Simulation summary

According to r2SCAN+rVV10, the reaction Si-N + H2S → Si-SH + H-N of one molecule with one Si-N bond in amorphous Si3N4 (at one 1.82 Å bond picked for a low transition state, with the attacked Si bonded to 4 N, and the leaving N to 3 Si at angles of 90° and 134° to the bond) (remark: barely checked against measurements; a learned potential made the glass; other bonds change too; probably about 0.2 eV too low, to judge by coupled cluster on molecules; the highest of 2 saddles; the molecule is no longer intact at the start) has an energy barrier relative to the most stable pre-reaction complex at the bond of 0.42 eV.
At the r2SCAN+rVV10 level, an isolated Ru adatom on Cu(111) whose top layer contains Pt at a fraction of 1/4 (remark: this method missed its lab check on metal adatoms; the added element's arrangement is assumed) shows an adsorption energy relative to the free atom (negative = bound) of -3.447 eV.